First-principles data

Within PBE, Ta2Ni2BP (space group P21/m) is found to have a heat of formation of -0.69 eV/atom. ordered Cs0.2K0.8Br (space group Immm, no. 71) was studied in r2SCAN+rVV10, where its heat of formation equals -1.97 eV/atom. Within PBE, ordered SmOBr0.25Cl0.75 (space group P4mm, no. 99) is found to have a heat of formation of -3.00 eV/atom. Within PBE, Cu2CoSiS4 (space group I-42m) is found to have a heat of formation of -0.41 eV/atom. FeLiK2Cl6 (space group P2_1/c, no. 14) was studied in r2SCAN+U+rVV10, where its heat of formation equals -1.72 eV/atom. Rh3La5Sb2 (space group I2_13, no. 199) (no spin) was studied in r2SCAN, where its heat of formation equals -0.94 eV/atom. AgFeCl6 (space group P2/m) was studied in r2SCAN+U+rVV10, where its heat of formation equals -0.67 eV/atom. OsRe3 (space group Pm-3m, no. 221) was studied in PBE, where its heat of formation equals 0.04 eV/atom. Within r2SCAN+U, CoCdF6 (space group R-3, no. 148) is found to have a heat of formation of -2.04 eV/atom. Measurements on NaSbF6 (Fm-3m) find a formation enthalpy of -2.669 eV/atom (298 K). NaSbF6 (space group R-3, no. 148) was studied in r2SCAN, where its heat of formation equals -2.73 eV/atom. Experiment gives PbSeO3 (P21/m) a formation enthalpy of -532.08 kJ/mol (single crystal, 298 K, solution calorimetry). PbSeO3 (space group Pc, no. 7) was studied in PBE, where its heat of formation equals -1.02 eV/atom. Within r2SCAN, Ni12Ga3Sn (space group P4/mmm) is found to have a heat of formation of -0.23 eV/atom.